Crystal  Symmetry  System  Method  Remark  Result
ZrGeO4 (zirconium germanate)  P-4m2  -  LAK  doubtful: it includes the strain energy of another functional's geometry  formation enthalpy -2.56 eV per atom
α-quartz SiO2  P3221  +1% biaxial strain in the (0001) plane, other dimensions held  LAK  -  energy relative to the unstrained structure 0.212 meV per atom; half-trace of the in-plane stress tensor (compression negative) 1.018 GPa
GeBi2Sb2I2  R-3m  -  r²SCAN+rVV10  -  calculated electronic band gap 0.21 eV
Pt2STe  -  two-dimensional crystal, uniaxial strain εxx = +0.5%, x ∥ shortest lattice vector  PBEsol  doubtful  vacuum work function 4.62 eV
GaPb  I-4m2  -  RPBE  doubtful: it includes the strain energy of another functional's geometry  formation enthalpy 0.18 eV per atom
YCaAsS  P4/mmm  -  SevenNet-0 (machine-learned potential)  -  formation enthalpy -1.77 eV per atom
Cd3SiO5 (tricadmium silicate)  P4/nmm  +0.5% (001) biaxial strain  PBEsol  -  energy relative to the unstrained structure 0.201 meV per atom; half-trace of the in-plane stress tensor (compression negative) 0.610 GPa
NbInBa4O8  C2/m  +3% (100) biaxial strain  PBE  -  energy relative to the unstrained structure 13.72 meV per atom; half-trace of the in-plane stress tensor (compression negative) 4.230 GPa